Formula	System	Method	Remark	Electric quadrupole coupling constant C_Q of the O-17 nucleus [MHz]
amorphous InGaZnO4 (cooled at 270 K/ps)	O atom (bonded to 2 In and 1 Zn; to 3 In and 1 Zn without the defect; 2.70 Å from the defect) at an O vacancy holding one H (charge -1; as H on metal; the missing O was bonded to 2 In, 1 Ga and 1 Zn; nearest metals Zn at 1.8 Å, In at 1.8 Å, Ga at 1.9 Å, In at 2.7 Å and Ga at 3.3 Å)	HSE06 on r2SCAN geometries	such values missed their lab check; a learned potential made the glass; it may ionize in a larger cell; metals trap two of the electrons, and in HSE06 such forms are almost never as stable as charge +1; includes a lasting rearrangement of the glass; the sign means little, as η is near 1	4.58